{"formula": "Si–O scission in SiF₃–OAl(OH)₃⁻ by HF in aqueous solution (cluster model for Al-bearing silicate)", "case": "3 additional explicit water molecules, 1 M etchant, associative mechanism", "xc": "PBE0-D3(BJ)/SMD//B3LYP-D4", "remark": "this method missed its lab check; the change with temperature is unreliable; the metal has fewer neighbors than in many solids, so may react far more easily than its film; the metal may hold too few waters; forms with a further bridge, which can be much lower, were left out", "log10 of the pseudo-first-order Eyring rate constant per bond in s⁻¹ at 80 °C and 1 mol/L etchant": 7.4}
{"formula": "bare GaN(10-10)", "case": "ordered monolayer of the phosphonic acid C4H11O3P (R-PO(OH)2 → RPO3H* + H*, R = butyl, H* on a surface anion), 3.04 molecules per nm², 1 per cell", "xc": "r2SCAN+rVV10 on rev-vdW-DF2 geometries", "remark": "not checked against measurements; protons moved, so the layer isn't quite the equation's product", "per-molecule reaction energy ΔE_r (from the uncoated surface and gaseous reactant, ΔE_r < 0 favorable) [eV]": -5.87}
{"formula": "hydroxylated β-Ga₂O₃ substrate, (010) face, OH site density 5.8 nm^-2 (terminal) and 5.8 nm^-2 (bridging)", "case": "reaction O-H* + Hf(NMe2)4 → O-Hf(NMe2)3* + HNMe2 (first ligand exchange), in-plane supercell area 1.37 nm²", "xc": "RPBE//r2SCAN+rVV10", "remark": "r2SCAN+rVV10 missed its lab check on barriers; a barrierless path may exist; a lower path may exist; a surface atom is also pulled from its site; other bonds change too; the path ends above the lowest product, and the step's own rise may be far lower", "E_a,overall incl. desorption (largest energy increase from any state to a later one) [eV]": 1.06}
{"formula": "monoclinic ZrO2", "sg": "P21/c", "case": "F on O's site next to N on O's site, charge +1, spin 1/2, on the O site with 3 Zr at a mean 2.09 Å and the O site with 3 Zr at a mean 2.09 Å, about C1 symmetry, nucleus: O with 3 Zr at 2.04 to 2.18 Å, 2.73 Å from the atom with the most spin", "xc": "r2SCAN on HSE06 geometries", "remark": "this charge is never the stable one; in a test radical the isotropic part was over 25% off the all-electron value", "isotropic part of the ¹⁷O hyperfine tensor [MHz]": -16.5, "anisotropic ¹⁷O hyperfine coupling constant b (A∥ = a + 2b) [MHz]": -7.17}
{"formula": "otherwise H-covered Si(001)-2×1 with unrebonded SB steps", "case": "reaction BH2* + H* → BH* + H2(g) (elimination from an adsorbed fragment; the group's H leaves with the other site's H) at two neighbouring atoms of a step's edge (Si-BH2 and Si-H), 4.73 nm² cell", "xc": "transition-state theory on r2SCAN+rVV10", "remark": "not checked against measurements; a spin crossing wasn't calculated", "log10 of the rate constant in s⁻¹ at 400 °C": -5.6, "log10 of the rate constant in s⁻¹ at 600 °C": -1.3, "log10 of the rate constant in s⁻¹ at 800 °C": 1.4, "log10 of the rate constant in s⁻¹ at 1000 °C": 3.3}
{"formula": "bare Ir(111)", "case": "ordered monolayer of the carboxylic acid C3H6O2 (R-COOH → RCOO* + ½ H2, R = ethyl), 3.93 molecules per nm², 1 per cell", "xc": "rev-vdW-DF2", "mean count of surface attachment bonds [per molecule]": 2, "mean d(O_mol–Ir_surf) [Å]": 2.12}
{"formula": "α-cristobalite SiO2(101) with 4.9 single silanols per nm²", "case": "reaction Ta-O-H* + TiCl4 → Ta-O-TiCl3* + HCl (next cycle's ligand exchange; following O-H* + TaCl5 → O-TaCl4* + HCl and then O-TaCl4* + H2O → O-TaCl3(OH)* + HCl and then O-TaCl3(OH)* + H2O → O-TaCl2(OH)2* + HCl and then O-TaCl2(OH)2* + H2O → O-TaCl(OH)3* + HCl and then O-TaCl(OH)3* + H2O → O-Ta(OH)4* + HCl; the grafted Ta is bonded to one O and one OH of the surface), 1.63 nm² cell", "xc": "r2SCAN+rVV10", "vacuum-aligned highest occupied eigenvalue of the initial slab [eV]": -7.53, "lowest unoccupied orbital energy of the unreacted slab on the vacuum scale [eV]": -1.79, "μ_z(TS) − μ_z(initial surface) per cell with z pointing out of the surface [e Å]": -0.47}
{"formula": "3-atom In nucleus on a Pt(111) substrate", "case": "most stable flat-lying geometry", "xc": "r2SCAN+rVV10", "remark": "the program warned about an electronic state", "smallest In-In separation within the cluster [Å]": 3.44, "d_min to surface Pt [Å]": 2.69, "Bader charge transfer from the cluster to the support (positive when the cluster loses electrons) [e]": 1.72, "sum of the Hirshfeld spin moments of the cluster atoms [μB]": 0.0, "binding energy of the cluster to the surface, relative to the free cluster in the same frozen geometry (positive if bound) [eV]": 9.96}
{"formula": "amorphous ternary oxide containing indium and zinc in a mole ratio of 1 to 5", "case": "O atom (bonded to 4 Zn; 3.26 Å from the defect) at an O vacancy holding one H (charge +1; as H on metal; the missing O was bonded to 4 Zn; nearest metals Zn at 1.9 Å, Zn at 1.9 Å, Zn at 2.1 Å, Zn at 2.6 Å and Zn at 3.2 Å)", "xc": "DFT-r2SCAN", "remark": "not checked against measurements; a learned potential made the glass; without the cell's charged background, about 0.2 eV higher per unit of positive charge; with the core hole its sign may differ", "initial-state contribution to the O 1s binding energy shift from the average over O atoms in the defect-free film [eV]": 0.28, "ΔE_B(O 1s, initial state) with respect to the same site in the defect-free cell [eV]": 0.12}
{"formula": "pristine Ru(0001)", "case": "ordered monolayer of the alcohol C10H5F17O (R-OH → RO* + ½ H2, R = 1H,1H,2H,2H-perfluorodecyl), areal density 2.27 nm⁻², 1-molecule supercell", "xc": "rev-vdW-DF2", "tail gauche bond count [per cell]": 0, "mean count of surface attachment bonds [per molecule]": 3, "mean d(O_mol–Ru_surf) [Å]": 2.17}
{"formula": "rutile TiO₂ supercell (16 formula units) with 1 C substituting for Ti", "case": "stress-free cell, SG Cm", "xc": "r2SCAN+rVV10", "remark": "not checked against measurements", "VBM O fraction": 0.97, "titanium character of the conduction-band-edge states": 0.95, "oxygen character of the conduction-band-edge states": 0.05}
{"formula": "hafnium nitride (HfN)", "sg": "Fm3̄m, #225", "case": "Cr in solid solution, chemical potentials bounded by the elemental phases or spontaneous vacancy formation, competing compounds not considered", "xc": "DFT-r2SCAN", "remark": "not checked against measurements", "equilibrium activation energy for diffusion by the interstitial mechanism, relative to its most stable site (Hf-rich limit) [eV]": 7.13, "equilibrium activation energy for diffusion by the interstitial mechanism, relative to its most stable site (N-rich limit) [eV]": 8.02}
{"formula": "short-circuited Ir/PbZr₀.₅Ti₀.₅O₃/Ir heterostructure (tetragonal P4mm film, all layers (001)-oriented)", "case": "16 cation planes thick, ending in (Zr,Ti)O2 below and PbO above, ordered alloy, fcc Ir strained to fit the film, abrupt single-domain model, polarized away from the top interface", "xc": "r2SCAN+rVV10", "remark": "the same calculation in HSE06 missed its lab check; a band edge is near the Fermi level in r2SCAN+rVV10, so carriers may spill into the film", "n-type Schottky barrier with polarisation pointing away from the interface [eV]": 1.48, "electron Schottky barrier height with polarization pointing toward the interface [eV]": 0.25, "hole barrier Φ_h at the interface with negative bound polarization charge [eV]": 1.33, "E_F − E_V at the interface that the polarisation points towards [eV]": 2.57}
{"formula": "HCOOH* decomposition to CHOH* and O* on the (110) face of molybdenum carrying 2.3 acetylacetonate groups per square nanometer", "case": "1.75 nm² cell, acac: acetylacetonate", "xc": "harmonic transition-state theory on RPBE//rev-vdW-DF2", "remark": "the layer has a lower arrangement that the search missed", "common logarithm of the rate constant of the back reaction in s⁻¹ per site, at 300 °C and unit coverages": -0.6}
{"formula": "amorphous In-Zn oxide (In:Zn = 1:3)", "case": "O atom (bonded to 1 In and 3 Zn; to 1 In and 2 Zn without the defect; 2.85 Å from the defect) at an O vacancy (charge +2; the missing O was bonded to 4 Zn; nearest metals Zn at 2.2 Å, Zn at 2.4 Å, Zn at 2.5 Å, Zn at 2.8 Å and Zn at 3.5 Å)", "xc": "DFT-r2SCAN", "remark": "not checked against measurements; a learned potential made the glass; without the cell's charged background, about 0.2 eV higher per unit of positive charge; with the core hole its sign may differ", "initial-state contribution to the O 1s binding energy shift from the average over O atoms in the defect-free film [eV]": 0.09, "ΔE_B(O 1s, initial state) with respect to the same site in the defect-free cell [eV]": 0.33}
{"formula": "a-Si₃N₄ (4.3 F nm⁻², 4.3 NH nm⁻²)", "case": "etch step (*N)2(*NH)SiF + H2O(g) → (*N)(*NH)SiF(OH) + *NH (H2O breaking the Si-N back bond (to *N)), 1.16 nm² slab cell, reaction at the Si with starting bonds of 1.59 Å to F and 1.69, 1.80 and 1.84 Å to N, of which the 1.84 Å one is cleaved", "xc": "HSE06-D3(BJ)//r2SCAN+rVV10", "remark": "its edge-sharing tetrahedra may be unusually reactive; one patch of a glass that a learned potential made; one site of one small amorphous model; the surface is metastable, as it has a lower form", "calculated E_g of the thin slab with adsorbed products, surface states included [eV]": 5.09}
{"formula": "reaction Rh(acac)(CO)2(g) + 9/2 chd(g) → Rh(s) + 9/2 C6H6(g) + 4 CO(g) + 2 H2(g) + 3 CH4(g)", "case": "acac: acetylacetonate, chd: 1,3-cyclohexadiene", "xc": "rev-vdW-DF2", "remark": "this method missed its lab check, putting depositions too far uphill", "reaction energy without zero-point or thermal corrections [eV]": 0.43, "reaction free energy at 200 °C with each gas at 1 bar [eV]": -5.50, "reaction free energy at 300 °C with each gas at 1 bar [eV]": -6.55, "reaction free energy at 400 °C with each gas at 1 bar [eV]": -7.60}
{"formula": "amorphous ternary oxide containing indium and zinc in a mole ratio of 5 to 1", "case": "In atom (bonded to 6 O; 3.89 Å from the defect) at interstitial H (charge -1; as H on metal; nearest metals In at 1.8 Å, In at 2.2 Å, In at 2.8 Å, In at 3.0 Å and In at 3.3 Å)", "xc": "HSE06 on r2SCAN geometries", "remark": "such values missed their lab check, which had only other elements; a learned potential made the glass; the structure isn't a minimum in HSE06; usually not the lowest form at this charge; the sign means little, as η is near 1", "nuclear quadrupole interaction constant C_Q(¹¹⁵In) [MHz]": -224}
{"formula": "ZB indium phosphide", "case": "vacancy–P defect pair (V(In)–P(In)), charge 0, spin 1/2, about Cs symmetry, nucleus: P with 4 In at 2.56 to 2.58 Å, 4.07 Å from the atom with the most spin, mean of 2 alike", "xc": "DFT-HSE06", "remark": "a lower, rearranged state exists", "spin density integrated over the atom's Voronoi cell [electrons]": 0.040, "integrated s spin density inside the atomic PAW sphere [electrons]": 0.002, "p-projected spin magnetization within the atom's PAW sphere [electrons]": 0.023}
{"formula": "amorphous ternary oxide containing gallium and zinc in a mole ratio of 1 to 1", "case": "Ga atom (bonded to 4 O at 1.81 to 1.92 Å) (the 4th highest in coupling of 6 such), no defects, quench #3", "xc": "LAK on r2SCAN geometries", "remark": "such values missed their lab check; a learned potential made the glass", "NQCC C_Q for Ga-71 [MHz]": -16.5}
{"formula": "SiH₄* dissociation to SiH₃* + H* on the (111) face of Si-terminated NiSi₂ carrying 7.8 CO per nm²", "case": "slab cell with a surface area of 1.15 nm²", "xc": "harmonic transition-state theory on rev-vdW-DF2", "remark": "this method missed its lab check on clean surfaces' barriers; the layer has a lower arrangement that the search missed; counts from the reactant's rearranged layer; the top may be too high, as its layer is in a higher form than the reactant's; the layer is metastable; only an estimate, as no saddle converged", "log10(reaction probability per collision from the gas) at 300 °C, site blocking by the layer ignored": -5.3}
{"formula": "bare La₂O₃(0001) in its hexagonal phase", "case": "band of the antisymmetric C-H stretch of CH3 bonded to Si (the lower in wavenumber of 2 such; 5 modes per cell) at the reacting site after the step SiMe3(NMe2) → SiMe3* + NMe2*, 1.2 nm² per periodic cell", "xc": "DFT-PBEsol", "remark": "the product may have lower forms", "mean length of the bonds involved in the stretch [Å]": 1.107}
{"formula": "amorphous In-Ga-Zn-O (In:Ga:Zn = 3:1:1)", "case": "O atom (bonded to 2 In and 1 Zn at 1.82 to 2.07 Å), no defects, quench #6", "xc": "LAK on r2SCAN geometries", "remark": "such values missed their lab check; a learned potential made the glass", "NQCC C_Q for ¹⁷O [MHz]": 3.70}
{"formula": "zinc-blende GaP", "sg": "F-43m", "case": "Mg on Ga's site next to Si on Ga's site, charge 0, Cs symmetry, atom: the defect's Si, with 4 P as neighbours", "xc": "DFT-r2SCAN", "Einstein frequency along the stiffest axis (all other atoms fixed) [1/cm]": 387, "Einstein wavenumber along the intermediate principal axis (all other atoms fixed) [1/cm]": 370, "Einstein wavenumber along the softest principal axis (all other atoms fixed) [1/cm]": 362}